Computed values

With r2SCAN and r2SCAN+rVV10, we obtain for NaBr·2H2O (space group P21/c) a static dielectric constant ε0 of 4.8. With r2SCAN + SOC, we obtain for electrons in BeCdSn2P4 (space group I-4) a 600 K Seebeck coefficient when doped to 1e+18 carriers per cubic centimeter of -519 μV K⁻¹, a 600 K Seebeck coefficient when doped to 1e+19 carriers per cubic centimeter of -324 μV K⁻¹, a 600 K Seebeck coefficient when doped to 1e+20 carriers per cubic centimeter of -158 μV K⁻¹ and a 600 K Seebeck coefficient when doped to 1e+21 carriers per cubic centimeter of -97 μV K⁻¹. Calculations on Zn2AlCr3S8 (space group R-3m, rhombohedral) with DFT (r2SCAN) yield an upper limit of the phonon spectrum of 420 1/cm, a highest zone-centre LO frequency of 411 1/cm, a phonon band centre of 254 1/cm, a θD (from mean phonon frequency) of 486 K, a largest phonon band gap of 0 1/cm and a zero-point energy (ZPE) of 47.2 meV atom⁻¹. Calculations on AgH3C5O3S (space group P-1, triclinic) (evaluated at temperature T = 300 K) with DFT (r2SCAN) yield a median heat-carrier speed in the least thermally conductive direction of 1.0 km s⁻¹ and a median phonon scattering time for heat-carrying modes in the direction of poorest heat conduction of 8.3 ps.